| Formula | Symmetry | Functional | Result |
|---|---|---|---|
| rhombohedral K2TlInBr6 | R3 | HSE06 | calculated least direct gap 3.35 eV; calculated band gap with spin-orbit coupling 2.90 eV; calculated least direct gap with spin-orbit coupling 3.26 eV |
| orthorhombic SrPdPtAl5 | Imm2 | r2SCAN | elastic constant (C11) 147 GPa; elastic constant (C12) 60.9 GPa; elastic constant (C13) 41.8 GPa; elastic constant (C22) 163 GPa; elastic constant (C23) 60.7 GPa; elastic constant (C33) 142 GPa |
| rhombohedral InTi4Se8 | R-3m | r2SCAN+rVV10 | mean interband ε2 from 800 to 2500 nm 18 |
| tetragonal BaAg2Si2 | I4/mmm | r2SCAN | calculated band gap 0.00 eV |